At the HSE06 hybrid DFT level, a Si vacancy near the interface of nitrided SiO2 on 4H-SiC(11-20) (2.2 Å into the 4H-SiC from interface 1) (remark: one site in one model; shallow levels aren't counted; a nearby site is lower; a lower state of another sort isn't counted; the defect moves or rebonds away from this site; includes a wider rearrangement of the stack) shows a most stable defect charge state at the valence-band edge of 4H-SiC of 2 e and a q(EF = EC), 4H-SiC of -3 e.